DFT results

Calculations on tin incorporated on the zirconium sublattice in m-ZrO2 (spin state with total moment 1 μB for defect charge -1 and 0 μB for defect charge -2) with DFT (r2SCAN) (remark: one charge is never the lowest (negative U); such values missed their lab check) yield a relaxation energy (charge -1, from the geometry of charge -2) of 1.05 eV, a Huang Rhys factor (charge -1, from the geometry of charge -2) of 24, an effective phonon energy (charge -1, along the -1/-2 configuration coordinate) of 38 meV, a relaxation energy (charge -2, from the geometry of charge -1) of 0.86 eV, a Huang Rhys factor (charge -2, from the geometry of charge -1) of 18 and an effective phonon energy (charge -2, along the -1/-2 configuration coordinate) of 38 meV.
Calculations on one Re atom on free-standing monolayer 1T-PtS2 with two S vacancies, one in each face and as close as they can be (where it lands) with r2SCAN+rVV10 (remark: this method missed its lab check) yield a distance from the sheet's mid-plane of 1.40 Å.
Calculations on the elementary step RhF* → Rh* + F* on Rh(111) in the presence of 11.9 preadsorbed Zn* per nm² (periodic surface cell of 1.01 square nanometres) with r2SCAN+rVV10//rev-vdW-DF2 (remark: the same calculation in rev-vdW-DF2 missed its lab check on clean surfaces' barriers; the surface itself rearranges; the layer rearranges into a higher form than its reference, and a lower one may exist; the slab's lower magnetic state isn't used) yield a reverse activation barrier from the separately adsorbed products of 0.06 eV.
With DFT-LDA, we obtain for a bilayer of GaSe-type In2SeTe (Te-In-In-Se from the bottom) on GaSe-type In2SeTe (Se-In-In-Te from the bottom) sliding from AbbA BaaB to AbbA CbbC stacking (site letters run upward through the stack, cations lowercase and anions uppercase) (remark: not checked against measurements) a lattice constant (fixed at the lone layer's) of 4.097 Å, a sliding barrier (out of AbbA BaaB stacking) of 28.71 meV per unit cell, a sliding barrier per area (out of AbbA BaaB stacking) of 1.976 meV/Å², a sliding barrier (out of AbbA CbbC stacking) of 19.79 meV per unit cell and a peak interlayer shear stress (out of AbbA BaaB stacking) of 375 MPa.
Calculations on the etch step F(g) → F (on its neighbour Si), with none of the surface's bonds parted (the first reaction of F• near the Si-Si dimer bond of (*Si)2(*SiI)SiI) on Si(100)-(2×1), with one I on each dimer atom (1.18 nm² cell) with r2SCAN+rVV10 (remark: includes the strain of a crowded layer; its electronic state is in doubt; the etchant has already bound at the start; the saddle may be that of another motion) yield a Si-F distance at the transition state (a bond that the reaction forms) of 2.03 Å and a lower bound on the transition state's imaginary frequency of 258 cm-1.
With PBEsol on r2SCAN geometries, we obtain for silver diffusing by the vacancy mechanism in Pd2Si (palladium silicide) [P-62m] (occupying the Pd lattice site, associated with a missing Pd atom) (remark: not checked against measurements; activation energies built on it missed their lab check) a migration barrier (in all three dimensions) of 1.49 eV and a top of the highest hop in which the guest moves (above the lowest guest-vacancy pair) of 0.62 eV.
With ωB97X-D3(BJ), we obtain for gaseous BMe2(hfac)⁻ (doublet, anion of: (hexafluoroacetylacetonato)dimethylborane) a shortest B-C distance (center to ligand) of 1.612 Å, a longest B-C distance (center to ligand) of 1.624 Å, a B-O distance (center to ligand) of 1.540 Å, a C-B-C angle of 116 degrees, a smallest C-B-O angle of 108 degrees and a largest C-B-O angle of 109 degrees.
Calculations on the reactant complex of the gas-phase oxidative addition Rh(hfac)(CO) + N2H4 → Rh(hfac)(NH2)2(CO) (singlet; hfac: hexafluoroacetylacetonate) with ωB97X-D3(BJ) yield a N-N distance (bond that the reaction breaks) of 1.45 Å, a N-N Mayer bond order (bond that the reaction breaks) of 1.05, a Rh-N distance (shorter bond that the reaction forms) of 2.06 Å, a Rh-N Mayer bond order (shorter bond that the reaction forms) of 0.60, a Rh-N distance (longer bond that the reaction forms) of 2.99 Å and a Rh-N Mayer bond order (longer bond that the reaction forms) of 0.04.
With HSE06 on r2SCAN+rVV10 geometries, we obtain for polar orthorhombic (Pca21) ZrO2 with Sr on 6.25% of the cation sites and W on 6.25% of the cation sites (stress-free, one quasi-random Zr28Sr2W2O64 cell, uniform polarization reversal through the tetragonal structure) (remark: not checked against measurements; probably an upper bound) a switching barrier of 8.3 meV per formula unit.
Calculations on a Ge vacancy near the interface of pseudomorphic Si on Si0.75Ge0.25(001) (in the Si0.75Ge0.25, 7.5 Å away from interface 1, site bonded to 2 germanium and 2 silicon atoms) with HISS (remark: one site in one model; a nearby site is lower; a lower state of another sort isn't counted; includes a wider rearrangement of the stack; the same calculation in HSE06 missed its lab check) yield an effective correlation energy U (charge -1) of 0.41 eV.
Calculations on polar orthorhombic (Pca21) ZrO2 with Ga on 6.25% of the cation sites and compensating vacancies on 1.56% of the O sites (epitaxially strained to the (001) plane of the polar phase at +3% biaxial strain, in its own lowest-energy orientation, single Zr30Ga2O63 SQS) with DFT-LDA (remark: not checked against measurements) yield a shortest edge of the pseudocubic cell of 4.905 Å, a middle edge of the pseudocubic cell of 5.157 Å and a longest edge of the pseudocubic cell of 5.353 Å.
Calculations on Au/Pt(111) (single adatom, B step, triangular microfacet) with DFT (PBEsol) (remark: the same calculation in r2SCAN+rVV10 missed its lab check on barriers) yield a hopping barrier on the upper terrace of 0.163 eV, a hopping barrier along the step's foot of 0.493 eV, a barrier for descending the step by a hop, from its upper edge of 0.328 eV and a Ehrlich-Schwoebel barrier by a hop (descent saddle less terrace saddle) of -0.016 eV.
Calculations on CH3C* → CH2C* + H* on the Al-terminated D0₂₃ ZrAl3(110) surface with RPBE//rev-vdW-DF2 yield an activation barrier from the adsorbed reactant of 0.79 eV.
With B3LYP-D4/C-PCM, we obtain for the first transition state in the aqueous oxidation of the Si-Si bond of Si(SiH3)2F-SiH3 (a cluster model of silicon) by H2O2 with NH3 (3 further explicit waters, etchant at 1 mol/L, its parts already together, multistep oxidation; at this point: Si-O forms and H transfer) a Si-Si distance (bond to the leaving group) of 2.352 Å, a magnitude of the imaginary frequency of 329 cm-1, a Si-O distance (forming bond) of 2.427 Å and an angle between the forming bond and the bond to the leaving group of 81 degrees.
With DFT (PBEsol), we obtain for site-exchange disorder in OsSi (osmium silicide) [Pm-3m] (long-range order parameter S = 0.75 (S = 1 fully ordered, S = 0 fully random), ferromagnetic starting moments) (remark: the lattice partly rebuilt itself on relaxing; relaxed without spin) a typical distance from Os to the nearest Os of 2.80 Å, a typical distance from Os to the nearest Si of 2.43 Å and a typical distance from Si to the nearest Si of 2.64 Å.
With rev-vdW-DF2, we obtain for atomic H coadsorbed with a pre-existing PF3 adlayer (1.7 nm⁻²) on Si-terminated NiSi2(111) (periodic surface cell of 1.15 square nanometres) (remark: this method missed its lab check on clean surfaces; an adsorbed state may be short-lived) a formation energy (against H2(g)) of -0.31 eV and a change in adsorption energy from the clean surface (positive if weaker) of -0.03 eV.
With r2SCAN+rVV10, we obtain for an unsupported (100) thin film of β-phase (C2/m) Ga2O3 with a thickness of 6 cation layers (indices on the 12.2×3.0×5.8 Å cell, (2×1) cell, no passivation, 1 substitutional Al on Ga per 35 Å² supercell, dopants at mid-slab) (remark: not checked against measurements) a solution energy (taking up corundum and giving off β-Ga2O3) of 0.106 eV per Al and a magnitude of the change on doping in the vacuum-level step of 0.12 eV.
With r2SCAN ΔSCF, we obtain for an In atom (neighbours O at 2.14, 2.15, 2.17, 2.21 and 2.21 Å; H at 1.87 Å; nearest metal Ga at 3.08 Å; 1.87 Å from the defect) at an O vacancy holding one H (charge +1; as H on metal; the missing O was bonded to 2 In and 1 Ga; nearest metals In at 1.9 Å, In at 2.1 Å, Ga at 2.7 Å, Ga at 3.1 Å and Ga at 3.4 Å) in amorphous multicomponent oxide with In, Ga and Zn cations in a mole ratio of 3:2:1 (remark: not checked against measurements; a learned potential made the glass; without the cell's charged background, about 0.2 eV higher per unit of positive charge) a core-level In 3d binding-energy shift (relative to its element's mean in the defect-free film) of -0.13 eV.
Calculations on aqueous-phase scission of the titanium–oxygen bond in Ti(OH)3-OTi(OH)3 (a molecular model for TiO2) by HF (6 additional explicit waters, etchant concentration 1 mol/L, via initial coordination of the entering group to the metal) with r2SCAN-D4/SMD//B3LYP-D4 (remark: this method missed its lab check; the change with temperature is unreliable; the metal has fewer neighbors than in many solids, so may react far more easily than its film; the metal may hold too few waters; ωB97M-V's barriers on metals are below measured ones; forms with a further bridge, which can be much lower, were left out) yield a log10 of the Eyring rate per bond in s⁻¹ (80 °C, 1 mol/L of etchant) of 5.9.
Calculations on SiH(NMe2)3 adsorbed on hydroxylated rutile SnO2(110), with 4.7 terminal OH and 4.7 bridging OH per nm² (intact molecule, surface coverage 0.78 nm^-2) with r2SCAN+rVV10 (remark: at best metastable, as a reacted form is lower in r2SCAN+rVV10) yield a net Bader charge on the adsorbate of 0.08 e and a vacuum level shift on adsorption of -0.43 eV.
With HSE06-D3(BJ)//r2SCAN+rVV10, we obtain for the reaction O-ZnEt* + H2O → O-Zn(OH)* + C2H6 (co-reactant's ligand exchange; following O-H* + ZnEt2 → O-ZnEt* + C2H6; the grafted Zn is bonded to one O and one OH of the surface) on hydroxylated m-HfO2(-111) (2.3 terminal OH nm⁻², 2.3 bridging OH nm⁻²) (1.31 nm² simulation cell) (remark: not checked against measurements) an adsorption energy before reaction (negative if bound) of -1.30 eV, a reaction energy (from the separated reactants to the separated products) of -1.08 eV, a reaction energy (from the separated reactants to the adsorbed products, before desorption) of -1.51 eV and a desorption energy of the gaseous product of 0.43 eV.
Calculations on germanium diffusing by the vacancy mechanism in Re [P63/mmc] (occupying the Re lattice site, associated with a missing Re atom) with DFT (r2SCAN) (remark: not checked against measurements) yield a migration barrier (in all three dimensions) of 1.76 eV, a top of the highest hop in which the guest moves (above the lowest guest-vacancy pair) of 0.86 eV and a solute-vacancy binding energy (positive if they attract) of 0.38 eV.
Calculations on a regular silicon–oxygen bond near the interface of SiO2 on Si0.5Ge0.5(001) strained to silicon (0.8 Å into the amorphous SiO2 from interface 1, total charge 0, reaction: among the atoms of Si-O + H2O, a step that breaks O-H and forms Si-O, Si-O and O-H) with DFT (r2SCAN) (remark: one path at one site in one model; a more direct path may be much lower; only H's modes are counted, with one too many at the saddle; not checked against measurements) yield a zero-point correction to the forward barrier (with hydrogen) of -0.064 eV, a zero-point correction to the forward barrier (with deuterium) of -0.045 eV, a zero-point correction to the reverse barrier (with hydrogen) of -0.058 eV, a zero-point correction to the reverse barrier (with deuterium) of -0.041 eV, a zero-point correction to the reaction energy (with hydrogen) of -0.006 eV and a zero-point correction to the reaction energy (with deuterium) of -0.004 eV.
Calculations on an H atom (neighbours In at 1.99 Å (which has 5 O), In at 2.06 Å (5 O); nearest O at 2.58 and 2.63 Å) at interstitial H (charge -1; as H on metal; nearest metals In at 2.0 Å, In at 2.1 Å, In at 2.8 Å, In at 3.0 Å and Zn at 3.0 Å) in amorphous In-Zn mixed oxide with a molar In-to-Zn ratio of 2:1 with DFT (r2SCAN) (remark: such values missed their lab check, which had only other elements; a learned potential made the glass; usually not the lowest form at this charge; includes a lasting rearrangement of the glass) yield a quadrupole coupling C_Q of ²H of 0.044 MHz and a field-gradient asymmetry η of 0.07.